Q: What does HSE give for cubic Li2PbSn [F-43m, no. 216]?
A: The volume is 24.2 Å³ per atom.

Task: estimate the LDA+SOC result for cubic PdTa [Pm-3m, no. 221].
Answer: calculated electronic band gap 0.00 eV

Q: What does AM05 give for rock-salt PSn?
A: The calculated electronic band gap is 0.00 eV.

Task: estimate the GGA-PBEsol result for TiMoCN [R3m] (at 3 GPa).
Answer: volume 9.7 Å³ per atom

Task: estimate the GGA-PBEsol result for Cr3WTi2C6 [C2/m] (-4.5% uniaxial strain along [010]).
Answer: net spin moment 0.15 μB per atom

Task: estimate the LDA result for tetragonal Cu5MnP [P4/mmm, no. 123].
Answer: formation energy per atom 0.16 eV/atom

Q: What does rev-vdW-DF2 give for monoclinic AuBiO2 [P2_1/m, no. 11]?
A: The calculated electronic band gap is 0.92 eV.

Q: What does PBEsol+SOC give for rhombohedral Cu2MoNiO6 [R3, no. 146]?
A: The electronic DOS in a window of about ±0.2 eV centered on the Fermi energy is 0.581 states/eV per atom, the largest on-site spin moment is 1.409 μB and the maximum absolute local orbital moment is 0.108 μB.

Task: estimate the r²SCAN result for orthorhombic GeMg2O4 [Imma, no. 74].
Answer: formation energy per atom -2.61 eV/atom

Task: estimate the rVV10 result for monoclinic MnS3Se3Sn2 [Cm, no. 8].
Answer: formation energy per atom -0.42 eV/atom

Q: What does r2SCAN+D3(BJ)-ATM give for C8H5ClN4 [P-1] (at 1.5 GPa)?
A: The m_h* (harmonic average over directions) is 2.021 m0.

Q: What does GGA-PBEsol give for triclinic AlCo2InO8 [P-1, no. 2] (fixed Ir2AlInO8 cell)?
A: The net spin moment is 0.33 μB per atom.